Simulation summary

reduced-density amorphous InGaZnO4 (ρ = 4.75 g cm⁻³), O atom (neighbours Ga at 1.83 Å (which has 3 O), In at 2.03 Å (5 O), Zn at 2.10 Å (4 O); 3.14 Å from the defect) at an O vacancy (charge 0; the missing O was bonded to 1 In, 1 Ga and 1 Zn; nearest metals In at 1.6 Å, Ga at 1.7 Å, Zn at 1.8 Å, In at 3.7 Å and Zn at 4.0 Å)
functional: r2SCAN with a full core hole
remark: such values missed their lab check; a learned potential made the glass
change in oxygen K-edge X-ray absorption onset energy from that of the same atom without the defect: -0.54 eV
O K-edge absorption centroid shift relative to the same atom without the defect: 0.13 eV